Simulation summary

crystal; case; method; remark; shortest Ga–Se bond length for 4-coordinate Ga [angstrom]; d_max(Ga–Se) for 4-coordinated Ga [angstrom]; shortest Ga–Se bond length for 6-coordinate Ga [angstrom]; d_max(Ga–Se) for 6-coordinated Ga [angstrom]
2D Ga2Se3 monolayer of the α-In2Se3 structure type; at +2% biaxial strain, uniform polarization reversal at fixed lattice, at the transition state; r2SCAN+rVV10; not checked against measurements; 2.32; 2.49; 2.43; 3.11